Calculated properties

crystal & space group & system & functional & remark & result \\
\hline
ZnSnAsP & I2$_{1}$2$_{1}$2$_{1}$ & temperature: 300, mass of: Sn, mass: 28.1 & Boltzmann equation in r2SCAN, with Sn's mass set to 28.1 & - & relative coherence contribution to the lattice thermal conductivity at room temperature (BTE, r2SCAN, one element's mass changed) 0.50 %; relative weight of four-phonon processes in the scattering of heat-conducting phonons at room temperature after changing the mass of one atomic species (r2SCAN Boltzmann transport) 8.1 %; phonon mean free path at 50% cumulative lattice thermal conductivity at room temperature (BTE, r2SCAN, one element's mass changed) 261.7 nm; κ$_{L}$ along a at room temperature (BTE, r2SCAN, one element's mass modified) 16.01 W/m·K; b-axis lattice thermal conductivity at room temperature (BTE, r2SCAN) with the atomic mass of one element changed 16.47 W/m·K; phonon thermal conductivity in the c direction at room temperature from the BTE with r2SCAN force constants and one element assigned a different mass 14.79 W/m·K \\
Gd$_{3}$SbO$_{3}$ & C2/m & - & DFT (r2SCAN) & - & mean sound velocity (Debye average) 2.67 km s⁻¹; highest acoustic velocity v$_{max}$ over all propagation directions 4.90 km s⁻¹; lowest elastic wave velocity along any direction 2.24 km s⁻¹; longitudinal acoustic impedance of the polycrystalline aggregate 35.7 MRayl; κ$_{min}$ (Cahill, 300 K) 0.67 W/m·K \\
Al2Sn4O11 & P-1 & - & DFT (r2SCAN) & - & high-frequency dielectric constant ε$_{∞}$ (r2SCAN) 3.53 \\
D019 Mg$_{3}$Sn & - & - & r2SCAN, from the optical spectrum & - & Drude plasma energy ħω_p 6.17 eV \\
Ho$_{2}$O$_{2}$Se (01$\bar{1}$1) surface & P$\bar{3}$m1 & - & r2SCAN+rVV10 & 4f levels left out & ionization energy 4.98 eV \\
Cu$_{2}$ZnMnTe$_{4}$ & I$\bar{4}$2m & - & phonons alone in PBEsol, with the spins held in order, at 300 K & - & intrinsic (phonon-limited) resistivity ρ at room temperature 88.51 micro-ohm cm; phonon-limited electron mean free path at room temperature 4.56 nm \\
CuAlSeS & I212121 & - & B3LYP & - & net spin moment 0.00 μB per atom \\
Y$_{6}$Se$_{2}$S (001) surface & P2$_{1}$/c & - & DFT (r2SCAN) & - & specific surface energy 0.95 J/m² \\
Ti$_{2}$SiAsTe$_{2}$ & P$\bar{4}$m2 & - & r2SCAN+rVV10 & - & average volume per atom 21.0 A^3/atom \\
Sc$_{3}$Cu$_{4}$Ge$_{4}$ & Immm & - & DFT (r2SCAN) & - & ρ$_{el}$-ph (T = 300 K, lowest-resistivity direction) 13.90 micro-ohm cm \\
GdNiC2 & Amm2 & - & r2SCAN, quasi-harmonic to first order & - & r2SCAN-calculated average linear thermal expansivity at room temperature 7.8 ppm/°C; average linear thermal expansion coefficient from 300 to 1000 K calculated with r2SCAN 8.9 ppm/°C; thermodynamic Gruneisen parameter γ$_{th}$ at room temperature from the r2SCAN meta-GGA 1.36; α$_{V}$ B$_{T}$ (300 K, r²SCAN) 3.48 MPa/K \\
silver metagermanate (120) surface & P2$_{1}$2$_{1}$2$_{1}$ & - & DFT (r2SCAN) & - & ionization energy 5.90 eV \\